An O atom (bonded to 1 In, 2 Ga and 1 Zn; to 2 Ga and 1 Zn without the defect; 2.51 Å from the defect) at interstitial H (charge -1; as H on metal; nearest metals Ga at 1.6 Å, Zn at 2.4 Å, Zn at 2.4 Å, Zn at 2.8 Å and In at 3.0 Å) in amorphous InGaZnO4 with a low mass density of 5.24 g cm⁻³ was studied in LAK on r²SCAN geometries (remark: such values missed their lab check; a learned potential made the glass; usually not the lowest form at this charge; the sign means little, as η is near 1), where its ¹⁷O NMR quadrupolar coupling parameter C_Q equals -2.60 MHz.